DFT results

- aqueous Si–N bond cleavage in Si(NHSiH3)3-NH2 (Si3N4 cluster model) by H2O with the assistance of H2SO4, 3 additional explicit water molecules, 1 M preassociated etchant, associative pathway: PBE0-D3(BJ)/SMD//B3LYP-D4 (remark: this method missed its lab check) G_rel of the 4th TS (Si–N bond-breaking step, 25 °C, separated reactants as reference) -8.5 kJ mol⁻¹, Gibbs free energy of the product complex relative to the separated reactants at 25 °C -85.3 kJ mol⁻¹
- amorphous In-Zn-O with In:Zn = 1:5, Zn atom (bonded to 4 O; 3.57 Å from the defect) at an O vacancy (charge 0; the missing O was bonded to 1 In and 3 Zn; nearest metals Zn at 1.6 Å, Zn at 1.7 Å, In at 2.2 Å, Zn at 2.6 Å and Zn at 3.1 Å): r²SCAN (remark: such values missed their lab check; a learned potential made the glass; the sign means little, as η is near 1) ⁶⁷Zn quadrupole coupling C_Q (eQV_zz/h) -15.7 MHz, quadrupole asymmetry parameter η 0.91
- hydroxylated (001) surface of anatase TiO2, bearing 4.7 terminal OH groups per square nanometre, reaction O-H* + O-Ti(OiPr)3* → (O)2Ti(OiPr)2* + iPrOH (later ligand exchange; following O-H* + Ti(OiPr)4 → O-Ti(OiPr)3* + iPrOH; the grafted Ti is bonded to one O and one OH of the surface), surface supercell of 1.28 nm²: r2SCAN+rVV10 d(H–O) at the TS (bond formed) 1.22 Å, d(O–H) at the TS (bond cleaved) 1.18 Å, d(Ti–O) at the TS (bond cleaved) 1.97 Å, lower-bound estimate of the transition structure's imaginary frequency 432 cm^-1
- a-In–Ga–Zn–O with cation ratio In:Ga:Zn = 1:2:1, O atom (bonded to 1 In and 2 Ga at 1.80 to 2.09 Å), quenched sample no. 4, free of defects: LAK on r2SCAN geometries (remark: such values missed their lab check; a learned potential made the glass) ¹⁷O quadrupolar coupling constant C_Q 6.27 MHz
- adsorbate-free Ru(0001), band of the antisymmetric Ru-O stretch of O bonded to three Ru (2 modes per cell) at the reacting site after the step MoO2Cl2 → MoOCl2* + O*, simulation cell of 1.0 nm²: GGA-PBEsol (remark: such values missed their lab check in r2SCAN+rVV10; the product may have lower forms) intensity-weighted harmonic frequency ΣI_iω_i/ΣI_i 436 cm^-1
- heterostructure of monolayer PtSe2 on polar monolayer CuInP2Se6, √3×√3 on 1×1 cells, rotated by 30°, the polar layer strained to fit, as the polar layer's dipole switches from away from PtSe2 to toward it: HSE06-D3(BJ) on r2SCAN+rVV10 geometries (remark: not checked against measurements) change in electrostatic potential difference (top vacuum minus bottom vacuum) 0.684 V
- 4H-SiC in P63mc, B on Si's site, 4H polytype, hexagonal (h) Si site, charge -1, no free-carrier scattering, 1e20 defects/cm³, averaged over directions: PBEsol (partly with r2SCAN force constants) + T-matrix and Boltzmann transport (remark: the same calculation in r2SCAN missed its lab check on dopants that give free carriers; the defect's scattering is probably a little low) phonon thermal conductivity at 200 K 711 W m-1 K-1, phonon thermal conductivity at 400 K 235 W m-1 K-1, phonon thermal conductivity at 600 K 141 W m-1 K-1
- wurtzite GaN with Zn on 25% of the cation sites and Nb on 12.5% of the cation sites, stress-free, one quasi-random Ga30Zn12Nb6N48 cell: LDA (remark: not checked against measurements) c-axis longitudinal acoustic velocity with piezoelectric stiffening 7.14 km s⁻¹
- polar orthorhombic (Pca21) ZrO2 with K on 6.25% of the cation sites and compensating vacancies on 4.69% of the O sites, stress-free, one quasi-random Zr30K2O61 cell: r2SCAN+rVV10 (remark: not checked against measurements; a more distorted form of the stress-free polar phase is lower) ε∞ (mean) 4.88
- Ti(CH2)(CH3)Cp2 adsorbed on Si-terminated C49-TiSi2(021) (axes a < c < b): r2SCAN+rVV10//rev-vdW-DF2 (remark: the same calculation in rev-vdW-DF2 missed its lab check) formation energy referenced to solid Ti and gas-phase CH4 and H2 11.35 eV
- dipolar dissociation (DD) channel e⁻ + SiHClI → Cl⁻ + [SiHI]⁺ + e⁻ (gas phase): B2GP-PLYP-D3(BJ)//ωB97X-D3(BJ) (remark: not checked against measurements) thermodynamic threshold energy at 0 K 8.46 eV
- gas-phase reaction [GaBr]2 → 2 GaBr: r2SCAN-D4//PBE0-D3(BJ) ΔH_diss at 298 K 64.3 kJ mol⁻¹
- a-In–Ga–Zn–O with cation ratio In:Ga:Zn = 4:2:3, O atom (of a hydroxyl; neighbours In at 2.30 Å (which has 6 O), In at 2.33 Å (5 O), In at 2.33 Å (5 O); H at 0.971 Å; 0.97 Å from the defect) at interstitial H (charge -1; as a hydroxyl; nearest metals Zn at 2.5 Å, In at 2.7 Å, In at 2.7 Å, In at 2.9 Å and Ga at 3.1 Å): LAK on r2SCAN geometries (remark: such values missed their lab check; a learned potential made the glass; it may ionize in a larger cell; metals trap two of the electrons, and in HSE06 such forms are almost never as stable as charge +1) ¹⁷O quadrupolar coupling constant C_Q -6.89 MHz, quadrupole asymmetry parameter η 0.41
- one CH4 molecule on free-standing monolayer h-BN with a ten-atom hole (two fused rings) whose 8 rim atoms each carry one H, the relaxed defect's two sides differ, and one is called the upper: HSE06-D3(BJ) on r2SCAN+rVV10 geometries (remark: r2SCAN+rVV10 missed its lab check on the few such cases measured) adsorption energy (in its physisorption well on the upper side, negative if bound) -0.111 eV, adsorption energy (in its physisorption well on the way out below, negative if bound) -0.116 eV
- freestanding Hf0.5Zr0.5O2 membrane with (101) faces and 8 cation layers, derived from the polar oIII polymorph (Pca2_1), polar axis c, Hf and Zr in alternate planes, at +3% biaxial strain, with 1 × (OH⁻ added on the positive face and H⁺ added on the negative face) per 39 Å² cell: LDA on r2SCAN+rVV10 geometries (remark: not checked against measurements; includes the effect of the field from its faces' net charge) excess energy per surface area (mean of both faces, relative to the equally strained crystal and free H2O at 0 K) 1.299 J/m², energy relative to the bulk monoclinic (P21/c) phase without strain and free H2O at 0 K 536.0 meV per cation, reaction energy ΔE per +/− charge pair deposited on the surfaces of the adsorbate-free slab, with H2O as reactant (negative if downhill) -2.389 eV
- Na on Ta's site in amorphous Ru37Ta37N26, mean over sites: r²SCAN (remark: not checked against measurements; a learned potential made the glass; only 2 sites gave a value; sites were chosen for an easy hop of the host's atom) binding energy with an adjacent tantalum vacancy, positive when binding is favorable -0.47 eV
- CaPtGe in Pnma, r2SCAN structure, axes b < a < c: r2SCAN + Boltzmann transport with a constant mean free path (remark: this method missed its lab check; a component's sign depends on the scattering that is assumed; the bands' parts of the mean Hall coefficient nearly cancel, so unequal scattering could change even its sign) ordinary low-field Hall coefficient RH for B ∥ a at 295 K (negative for electrons) 4.36 ×10⁻¹⁰ m³/C, ordinary RH (B ∥ b, B → 0, 295 K) -0.273 ×10⁻¹⁰ m³/C, ordinary Hall coefficient R0 in the low-field limit (T = 295 K, H ∥ c, negative for electrons) -2.72 ×10⁻¹⁰ m³/C, orientation-averaged normal Hall coefficient at 295 K (low field, negative for n-type conduction) 0.454 ×10⁻¹⁰ m³/C
- H interstitial in an amorphous Ga-Zn mixed oxide (Ga:Zn = 1:5 by moles of metal), sample mean: HSE06 (relaxed in HSE06) + transition-state theory with r2SCAN prefactors (remark: a learned potential made the glass; the activation energy is too high, to judge by measurements) log10 of the defect diffusion coefficient in cm²/s at 100 °C, with the Fermi level at the CBM and trapping at charge -1 -18.0, log10 of the defect diffusion coefficient in cm²/s at 200 °C, with the Fermi level at the CBM and trapping at charge -1 -14.4, log10 of the defect diffusion coefficient in cm²/s at 300 °C, with the Fermi level at the CBM and trapping at charge -1 -12.1, log10 of the defect diffusion coefficient in cm²/s at 400 °C, with the Fermi level at the CBM and trapping at charge -1 -10.5
- Cr-doped polar orthorhombic HfO2 (Pca2₁) with Cr on 12.5% of cation sites and charge-compensating vacancies on 3.12% of O sites, fully relaxed Hf28Cr4O62 supercell, one special quasi-random structure: r2SCAN+rVV10 crystal density 9.824 g cm⁻³, effective polar phonon frequency 309 cm^-1
- bare Cu(111) substrate, ordered monolayer of the carboxylic acid C5H10O2 (R-COOH → RCOO* + ½ H2, R = butyl), molecular coverage 4.55 nm⁻², 1 per periodic cell: rev-vdW-DF2 (remark: this kind of calculation missed its lab check; such tilts were far too large) tail-group tilt (from surface normal) 41 degrees
- CoCl adsorbed on Co/Si-terminated CoSi2(110): RPBE//rev-vdW-DF2 (remark: the same calculation in rev-vdW-DF2 missed its lab check) formation energy referenced to solid Co and gas-phase HCl and H2 -1.41 eV
- wurtzite AlN with Sc on 41.7% of the cation sites, with the dopants confined to every second basal plane, stress-free, Al28Sc20N48 cell, single domain: r2SCAN+rVV10 piezoelectric charge constant d33 17.4 pm/V, piezoelectric charge constant d31 -6.8 pm/V, piezoelectric charge constant d15 -3.7 pm/V, substrate-clamped piezoelectric response d33,f along c 9.04 pm/V
- bare Mo(110), C atom (bonded to 3 H and N; one of 6 alike) of intact adsorbed ZrCp(NMe2)3, coverage 0.89 per nm²: RPBE ΔSCF on r2SCAN+rVV10 geometries (remark: its lab check passed, but had no case like this) C 1s binding energy (referenced to the Fermi level, calibrated to one measured line) 285.58 eV
- an O vacancy holding one H in amorphous Ga-Zn oxide (Ga:Zn = 2:1), charge -1, with H bonded to Ga at 1.55 Å, Ga at 1.94 Å, and 2.44 Å from the nearest O: r²SCAN (remark: a learned potential made the glass; this method's wavenumbers just missed their lab check) highest-frequency H vibrational mode (harmonic) 2012 cm^-1, q_Bader(H) -0.46 e
- Ta3N5 in Cmcm, orthorhombic, F interstitial defect (F_i): r²SCAN (remark: the guest may have taken a host atom's site) d_min(F–Ta), q = +3 2.14 Å
- TlPd2 in Pnma, orthorhombic, b is the shortest and c the longest lattice vector: r²SCAN a-axis length 5.817 Å, length of lattice vector b 4.230 Å, c lattice constant 8.472 Å
- IrSi in Pnma, orthorhombic, O interstitial defect (O_i), most favorable position, O surrounded by 1 Si and 3 Ir atoms: r²SCAN closest O-Si contact 1.67 Å, closest O-Ir contact 2.14 Å, distance from O to the nearest ideal Si lattice site 1.22 Å
- bare TiN(100), reaction HfCl4 → HfCl3* + Cl* at a full inhibitor layer of aniline (bound by aniline → C6H6N* + ½ H2; 4.5 per nm²), less one molecule per cell,, 1.78 nm² cell, gas at 10 Pa: transition-state theory on r2SCAN+rVV10 (remark: not checked against measurements; from a constrained structure, not a true saddle; the top may be a constrained point on the way into the layer; with estimated vibrations) log10(r_net / s⁻¹) per site at 150 °C, competing reactions neglected 1.7, log10(r_net / s⁻¹) per site at 250 °C, competing reactions neglected 1.4, log10(r_net / s⁻¹) per site at 350 °C, competing reactions neglected 1.3
- fluorine incorporated in place of oxygen in an amorphous oxide of In, Ga and Zn in the atomic ratio 2:1:2, EF = E_CBM, μ referenced to ½F2 and ½O2: HSE06 (relaxed in HSE06) (remark: a learned potential made the glass; not checked against measurements; some sites trap no further electrons) σ(E_f) over sites, q = +1 0.32 eV
- bare AlN(10-10), band of the umbrella of CH3 bonded to Si (mixed with the umbrella of CH3 bonded to Al and Si; 2 modes per cell) at the reacting site after the step SiMe3(NMe2) → SiMe3* + NMe2*, 0.9 nm² cell: GGA-PBEsol (remark: not checked against measurements; the product may have lower forms) out-of-plane IR intensity per cell 9.1 km/mol
- the gas-phase abstraction CrO2Cl2 + H → CrO2Cl + HCl: transition-state theory with Eckart tunneling on CCSD(T)//ωB97X-D3(BJ) (remark: not checked against measurements; its basis overbinds saddles with such heavy atoms, so the barrier is probably too low) decadic logarithm of the reaction rate constant in cm³ per molecule per second at 100 °C in the high-pressure limit -13.6, decadic logarithm of the reaction rate constant in cm³ per molecule per second at 200 °C in the high-pressure limit -12.9, decadic logarithm of the reaction rate constant in cm³ per molecule per second at 300 °C in the high-pressure limit -12.4, decadic logarithm of the reaction rate constant in cm³ per molecule per second at 400 °C in the high-pressure limit -12.1
- alpha-Si3N4, Ti interstitial defect (Ti_i): r2SCAN with HSE06 band edges (remark: a lower state may be missing; less sure for a partly filled d or f shell; an unsure finite-size correction; the host's gap may be too narrow) charge-state transition level (3+/2+) referenced to the VBM 0.64 eV, charge-state transition level (3+/2+) under the CBM 5.49 eV